Computed values

PBE gives TaZrCN (P3m1) (uniaxial [1-100] strain of +1.2%) an average volume per atom of 12.0 Å³ per atom.
LDA gives Cs4BiSbCl12 (P-3m1) (remark: doubtful: it includes the strain energy of another functional's geometry) an E_f of -1.54 eV per atom.
PET-OMat-S (machine-learned potential) gives ordered CoGe0.5Si0.5 (P21) (uniaxial [001] strain of -1.5%) a strain energy of 1.880 meV/atom and a uniaxial stress (+ tensile, − compressive) of -3.511 GPa.
PET-MAD-S 1.6 (machine-learned potential) predicts that TaSbO5 (I4mm) has a lowest q = 0 optical phonon frequency ν_opt (minus sign if imaginary) of -160.3 cm^-1.
PBE predicts that CsCl-type TiRu has a DOS within ~0.2 eV of EF of 0.270 states/eV per atom, a mean Fermi velocity ⟨vF⟩ of 6.316 10⁵ m/s, an intraband plasma frequency ωp (isotropic average) of 4.686 eV and a direction-averaged resistivity scaling figure of merit (ρ0λ) of 15.73 10⁻¹⁶ Ω m².
MACE-MPA-0 (machine-learned potential) gives Ir4SiGe (P-6m2) a c11 of 351.9 GPa, a c12 of 447.8 GPa, a c13 of 235.7 GPa, a c33 of 391.8 GPa and a c44 of 54.33 GPa.
AM05 predicts that ordered Ge0.8Si0.2 (R-3m) has an average volume per atom of 22.5 Å³ per atom.
r²SCAN+D3(BJ) gives Hf3Ta2Se8Te2 (P3m1) (at p = 1 GPa) an average volume per atom of 24.1 Å³ per atom.